First-principles data

thorium cobalt antimonide ThCoSb (F-43m), temperature: 900, bands: hse06, carriers: holes, doping: 19 by AMSET without the carriers' screening of phonons (r2SCAN's bands fitted to HSE06's, with spin-orbit coupling) => AMSET-calculated hole mobility μh at 900 K 10 cm²/Vs, AMSET hole mobility along the second-best axis at 900 K 10 cm²/Vs, ratio of POP to total scattering rate for holes in the pristine crystal at T = 900 K 94 %, intrinsic hole–polar-phonon scattering rate at 900 K 145.6 per ps, hole mobility at p = 10¹⁹ cm⁻³ and 900 K (AMSET) 10 cm²/Vs, σ (p = 10¹⁹ cm⁻³, 900 K, AMSET) 16 S/cm
Ni2GeSb (P-6m2) by DFT (PBEsol) => bulk modulus K 144 GPa
BeMgN4Si2 (Pmn2_1) by r2SCAN meta-GGA => bulk modulus K 206 GPa
magnesium vanadium oxide Mg4VO5 (R-3m) by r2SCAN+U => bulk modulus K 170 GPa
boron arsenide (P6_3mc), carriers: holes by a model fitted to full electron-phonon transport (PBEsol, on bands fitted to HSE06's, with spin-orbit coupling) => optimal orientation-averaged p-type S²σ from a model fitted to full e-ph matrix elements 78 μW/(cm K²)
intermetallic FeZn3 (P6_3/mmc) by r2SCAN meta-GGA => net magnetic moment μ 0.00 Bohr magnetons per atom
ZnN2O2F4 (C2/m), (11-1) surface by r2SCAN+rVV10 => specific surface energy 0.40 J/m^2
copper magnesium oxide CuMg5O6 (P4/mmm) by r2SCAN+U => modulus of rigidity (G) 114 GPa, elastic modulus (E) 279 GPa
yttrium indium sulfide Y3InS2 (P6_3/mmc) by r2SCAN meta-GGA => electron-phonon resistivity at 300 K 109.8 μΩ·cm
SnGeSeS (Pmc21), temperature: 300 by Boltzmann equation in r2SCAN+rVV10 => isotropic average of the lattice thermal conductivity tensor at 300 K (Boltzmann transport, r2SCAN meta-GGA) 2.17 W/(m K), r2SCAN BTE phonon thermal conductivity κph in the direction of poorest heat conduction at 300 K 1.12 W/(m K), max-to-min anisotropy ratio of the phonon thermal conductivity at 300 K from r²SCAN BTE calculations 3.57, average frequency-normalised phonon linewidth at 300 K (Boltzmann transport, r2SCAN) 2.11 %, fraction of the phonon thermal conductivity carried by interband tunneling at 300 K (r2SCAN BTE) 2.91 %
nickel chlorate (P2_1/c) by r2SCAN+U => E_f -0.29 eV/atom
magnesium vanadium oxide MgVO3 (Cmcm) by r2SCAN+DMFT at 600 K with no U on the anions, paramagnetic, at long wavelengths => DMFT refractive index n in the long-wavelength limit 1.90
sodium calcium lanthanum nitride Na5Ca2LaN2 (P-3m1), pair: Ca La by a learned potential => minimum MLIP antisite pair formation energy (cells relaxed with the MLIP, not with DFT) 0.04 eV, ΔE of the lowest-energy other atomic arrangement vs. the reference crystal by machine-learning force field (minimal cells, or any cell if clearly more stable than the reference, MLFF-relaxed and not DFT-relaxed) 39 meV/atom
barium cerate (R-3) by r2SCAN meta-GGA => E_f -3.36 eV/atom; vs observed: BaCeO3 (perovskite, Pnma): formation enthalpy -1688.6 kJ/mol (powder, 298 K, solution calorimetry)
lanthanum gallium nitride LaGaN2 (P4/nmm) by r2SCAN meta-GGA => net magnetic moment μ 0.00 Bohr magnetons per atom
MgSnSb2 (I-42d) by r2SCAN meta-GGA => net magnetic moment μ 0.00 Bohr magnetons per atom
Fe2CoRu (Fm-3m), (211) surface by r2SCAN meta-GGA => specific surface energy 2.75 J/m^2
antimony telluride (Pnma) by HSE06 hybrid DFT => calculated lowest direct bandgap 0.95 eV
LiNOSi (Pca2_1) by r2SCAN meta-GGA => modulus of rigidity (G) 90 GPa, elastic modulus (E) 213 GPa
CdIn2SnP4 (P-42m) by r2SCAN+rVV10 => mean atomic volume 25.3 Å3/atom
CuIn3Li2Pd2Ti3 (I-4m2), (116) surface by r2SCAN meta-GGA => specific surface energy 1.63 J/m^2
Mo4O8Si (F-43m), temperature: 900, bands: hse06, carriers: electrons, doping: 19 by r2SCAN's bands fitted to HSE06's (with spin-orbit coupling) => SOC-included HSE06 gap of the input bands 1.69 eV
AsRuSb (Pmn2_1) by r2SCAN+rVV10 => calculated Eg 0.19 eV
Hg2TaNbO6 (P1) by r2SCAN meta-GGA => calculated Kane energy parameter of the lowest vertical band-to-band transition 2.87 eV